At the r2SCAN+U level, CrF5V (#15) shows a shear modulus G of 30 GPa and a Young's modulus of elasticity of 72 GPa.
At the DFT-PBEsol level, TiV (#221) shows a shear modulus G of 35 GPa and a Young's modulus of elasticity of 95 GPa.
At the DFT-r2SCAN level, Hf2Mn3SiH3 (R3m) shows a shear modulus G of 104 GPa and a Young's modulus of elasticity of 251 GPa.
At the DFT-r2SCAN level, MgNb2O4 (#58) shows a shear modulus G of 123 GPa and a Young's modulus of elasticity of 301 GPa.